First-principles data

crystal & space group & functional & heat of formation [eV/atom] & measured \\
\hline
LuWO4 & P2/c & r²SCAN+U & -2.95 & - \\
β-MnS & F-43m & r²SCAN+rVV10 & -1.10 & formation enthalpy = -47.6 kcal/mol (β, sphalerite, 298 K) \\
In8Al8Se7S9 & P-1 & r2SCAN & -0.88 & - \\
NiPb & P4/nmm & r2SCAN & 0.23 & - \\
SrLaInSiO6 & R3 & r2SCAN & -2.92 & - \\
CuLuO3 & No. 62 & r²SCAN+U+rVV10 & -2.27 & - \\
Al2MgTeSeS2 & No. 160 & r²SCAN+rVV10 & -1.15 & - \\
Au4Pt5B & No. 63 & r2SCAN & -0.04 & - \\